Task: estimate the PBEsol result for Ba2Sb2O7 (Imma).
Answer: average volume per atom 14.8 Å³ per atom

Q: What does r2SCAN give for B5P3Sb2 (R3m) (+3% biaxial strain in the (0001) plane)?
A: The average volume per atom is 15.0 Å³ per atom.

Task: estimate the vdW-DF2 result for ordered GaTe0.5Se0.5 (P-6m2) (+2.4% uniaxial strain along [11-20]).
Answer: average volume per atom 31.8 Å³ per atom

Q: What does r2SCAN give for Ba2SbZnN (P4/mmm)?
A: The average volume per atom is 29.0 Å³ per atom.